Simulation summary

Q: What does revTPSS give for Zn replacing Ga (Zn(Ga)) in tetragonal SrLaGaO4 in #107 (1/5 substitution)?
A: The total spin moment m_s of the cell is 1 μB and the maximum local spin moment is 0.137 μB.

Task: estimate the DFT (PBEsol) result for Ti replacing Sc (Ti(Sc)) in orthorhombic LaScO3 (x_Ti = 12.5%).
Answer: total spin moment m_s of the cell 1 μB and maximum local spin moment 0.499 μB

Task: estimate the DFT (PBEsol) result for a neutral As vacancy (V(As)) in trigonal Ga2AlP2As in #156 (calculated in a cell of 24 atoms) (remark: doubtful: the moment doesn't fit the electron count, so bands are partly filled on this k-mesh).
Answer: total spin moment m_s of the cell 0.776 μB and maximum local spin moment 0.098 μB

Task: estimate the PBE+D3(BJ) result for Sn replacing Bi (Sn(Bi)) in matlockite-type BiOI (1/8 substitution).
Answer: total spin moment m_s of the cell 0.921 μB and maximum local spin moment 0.265 μB

Q: What does DFT (PBE) give for N replacing O (N(O)) (site 6 of 8) in monoclinic MgZnO2 in #6 (x_N = 12.5%)?
A: The total spin moment m_s of the cell is 1 μB.

Task: estimate the DFT (PBE) result for a neutral Zn vacancy (V(Zn)) (site 2 of 2) in trigonal CdZn2O3 in #156 (calculated in a cell of 24 atoms) (remark: doubtful: the moment doesn't fit the electron count, so bands are partly filled on this k-mesh).
Answer: total spin moment m_s of the cell 1.76 μB and maximum local spin moment 0.244 μB

Task: estimate the r2SCAN meta-GGA result for N replacing O (N(O)) (site 2 of 2) in hexagonal SiO2 in #182 (1/24 substitution).
Answer: total spin moment m_s of the cell 1 μB and maximum local spin moment 0.520 μB

Q: What does DFT-LDA give for a neutral N vacancy (V(N)) (site 3 of 6) in monoclinic AlGaB4N6 in #6 (calculated in a cell of 24 atoms)?
A: The total spin moment m_s of the cell is 0.958 μB and the maximum local spin moment is 0.107 μB.

Task: estimate the rev-vdW-DF2 result for a neutral Ni vacancy (V(Ni)) in orthorhombic NiSnO2Cl2 in #25 (calculated in a cell of 24 atoms) (remark: doubtful: the moment doesn't fit the electron count, so bands are partly filled on this k-mesh).
Answer: total spin moment m_s of the cell 3.333 μB and maximum local spin moment 1.449 μB

Q: What does HSE06 hybrid DFT give for Cl replacing S (Cl(S)) (site 1 of 3) in monoclinic Cd4ZnS3Se2 in #8 (1/9 substitution) (remark: doubtful)?
A: The total spin moment m_s of the cell is 0.000 μB and the maximum local spin moment is 0.000 μB.

Q: What does DFT-LDA give for a neutral Cl vacancy (V(Cl)) in tetragonal CaFCl in #129 (24-atom simulation cell, +0.75% equibiaxial strain parallel to (001)) (remark: doubtful)?
A: The total spin moment m_s of the cell is 1 μB.

Task: estimate the DFT-LDA result for Sb replacing Te (Sb(Te)) (site 1 of 3) in trigonal WMoSTe3 in #156 (x_Sb = 8.33%) (remark: doubtful).
Answer: total spin moment m_s of the cell 0.004 μB and maximum local spin moment 0.001 μB

Task: estimate the HSE06 hybrid DFT result for Sb substituting for Te in BiTeCl in P63mc (under +4.5% of biaxial strain in the (0001) plane (on the ordered crystal's own axes), 25% Sb) (remark: doubtful).
Answer: total spin moment m_s of the cell 0.125 μB and maximum local spin moment 0.033 μB

Task: estimate the DFT (PBE) result for a neutral Sn vacancy (V(Sn)) (site 2 of 2) in rhombohedral MgCdSn2O6 in #146 (calculated in a cell of 40 atoms).
Answer: total spin moment m_s of the cell 4 μB and maximum local spin moment 0.494 μB

Task: estimate the DFT (PBEsol) result for Zn replacing Li (Zn(Li)) in tetragonal LiMnAs in #129 (1/8 substitution).
Answer: total spin moment m_s of the cell 0.000 μB and maximum local spin moment 3.305 μB

Task: estimate the r2SCAN meta-GGA result for N replacing O (N(O)) in rutile HfO2 (1/16 substitution).
Answer: total spin moment m_s of the cell 1 μB and maximum local spin moment 0.547 μB

Q: What does HSE06 hybrid DFT give for neutral La on the Sr site (La(Sr)) in rhombohedral Sr2LaRuO6 in #148 (calculated in a cell of 30 atoms) (remark: not the ground state)?
A: The total spin moment m_s of the cell is 8 μB and the maximum local spin moment is 2.121 μB.

Q: What does RPBE+D3 give for Te substituting for I (5-fold site) in CsCu2I3 in Cmcm (1 in 12)?
A: The total spin moment m_s of the cell is 1 μB and the maximum local spin moment is 0.241 μB.

Task: estimate the r2SCAN0 result for Ge replacing Al (Ge(Al)) in wurtzite AlAs in #186 (1/24 substitution) (remark: doubtful).
Answer: total spin moment m_s of the cell 1 μB

Q: What does DFT (PBE) give for a neutral Sb vacancy (V(Sb)) in monoclinic Al3PAsSb in #8 (calculated in a cell of 36 atoms)?
A: The total spin moment m_s of the cell is 0.999 μB and the maximum local spin moment is 0.545 μB.

Q: What does DFT-LDA give for a neutral H interstitial in Si2CO6 in C2 (36-atom cell)?
A: The total spin moment m_s of the cell is 1 μB and the maximum local spin moment is 0.249 μB.

Task: estimate the DFT (PBEsol) result for Sn substituting for As (site 2 of 2) in In6P3As2Sb in P3m1 (1 in 6) (remark: doubtful).
Answer: total spin moment m_s of the cell 0.287 μB and maximum local spin moment 0.025 μB

Task: estimate the DFT-LDA result for a neutral In vacancy (V(In)) in rhombohedral InGaSSe in #160 (calculated in a cell of 28 atoms) (remark: doubtful: the moment doesn't fit the electron count, so bands are partly filled on this k-mesh).
Answer: total spin moment m_s of the cell 0.541 μB and maximum local spin moment 0.086 μB

Task: estimate the DFT (PBEsol) result for Eu replacing K (Eu(K)) (10-fold site) in rhombohedral K4ZnP2 in #166 (1/16 substitution) (remark: doubtful).
Answer: total spin moment m_s of the cell 7.007 μB and maximum local spin moment 6.796 μB